| compound | space group | functional | result |
|---|---|---|---|
| Cs3PdF5 | P4/mbm | r2SCAN shifted to the HSE06 gap | no(589 nm) 1.57; refractive index n in the crystallographic c direction at λ = 589 nm 1.58 |
| C₁₁H₁₂O₃ | C2 | r2SCAN+rVV10 shifted to the HSE06 gap | refractive index for 589 nm light polarised parallel to the b-axis 1.60; principal index of refraction at λ = 589 nm with vibration direction 13° from c 1.86; refractive index at 589 nm in a direction 22° from the a axis 2.07 |
| Zr(HPO4)2·H2O | P21/c | r2SCAN+rVV10 shifted to the HSE06 gap | refractive index along c* at a wavelength of 589 nm 1.63; refractive index along the a axis at 589 nm 1.66; refractive index for 589 nm light polarised parallel to the b-axis 1.66 |
| K₂BiInS₄ | P2/m | r2SCAN+rVV10 shifted to the HSE06 gap | refractive index along c* at a wavelength of 589 nm 2.54; refractive index for 589 nm light polarised parallel to the b-axis 2.78; refractive index along the a axis at 589 nm 2.81 |
| Lu₄Al₂O₉ | P2₁/c | r2SCAN shifted to the HSE06 gap | principal index of refraction at λ = 589 nm with vibration direction 7° from c 1.85; refractive index for 589 nm light polarised parallel to the b-axis 1.86; 589 nm index of refraction with vibration direction approximately normal to (100) 1.87 |
| Ba₆AsP₃ | R3 | r2SCAN+rVV10 shifted to the HSE06 gap | no(589 nm) 3.21; refractive index n in the crystallographic c direction at λ = 589 nm 4.04 |
| CsK₂TeF | P4/mmm | r2SCAN+rVV10 shifted to the HSE06 gap | no(589 nm) 2.03; refractive index n in the crystallographic c direction at λ = 589 nm 2.06 |
| NaAc₂TaO₆ | P2₁/c | r2SCAN shifted to the HSE06 gap | principal index of refraction at λ = 589 nm with vibration direction 16° from c 2.00; refractive index for 589 nm light polarised parallel to the b-axis 2.02; refractive index at 589 nm in a direction 19° from the a axis 2.03 |
| Na₂CmF₆ | P-3 | r2SCAN shifted to the HSE06 gap | no(589 nm) 2.03; refractive index n in the crystallographic c direction at λ = 589 nm 2.08 |
| marcasite-type OsTe₂ | - | r2SCAN shifted to the HSE06 gap | refractive index along the a axis at 589 nm 5.18; refractive index for 589 nm light polarised parallel to the b-axis 4.78; refractive index n in the crystallographic c direction at λ = 589 nm 4.45 |
| Na₂Cu(AsO₄)(CO₃) | P2₁/m | r2SCAN shifted to the HSE06 gap | refractive index at 589 nm in a direction 13° from the a axis 1.90; principal index of refraction at λ = 589 nm with vibration direction 13° from c 2.37; n (λ = 589 nm, E at 7° to b) 2.39 |
| AuGaO2 | P63/mmc | r2SCAN shifted to the HSE06 gap | no(589 nm) 3.06; refractive index n in the crystallographic c direction at λ = 589 nm 2.39 |
| SrBeGe₂O₆ | C2/c | r2SCAN shifted to the HSE06 gap | 589 nm index of refraction with vibration direction approximately normal to (100) 1.70; refractive index for 589 nm light polarised parallel to the b-axis 1.71; principal index of refraction at λ = 589 nm with vibration direction 4° from c 1.74 |
| Li4Sr3Ge2N6 | C2/m | r2SCAN shifted to the HSE06 gap | principal index of refraction at λ = 589 nm with vibration direction 36° from c 2.22; refractive index at 589 nm in a direction 35° from the a axis 2.30; refractive index for 589 nm light polarised parallel to the b-axis 2.32 |
| Rb₅GeP₃ | Pnma | r2SCAN+rVV10 shifted to the HSE06 gap | refractive index along the a axis at 589 nm 3.12; refractive index for 589 nm light polarised parallel to the b-axis 2.26; refractive index n in the crystallographic c direction at λ = 589 nm 3.17 |
| Gd(SH)S | P2₁/m | r2SCAN shifted to the HSE06 gap | refractive index at 589 nm approximately along c* 2.38; refractive index for 589 nm light polarised parallel to the b-axis 2.42; refractive index at 589 nm in a direction 3° from the a axis 2.49 |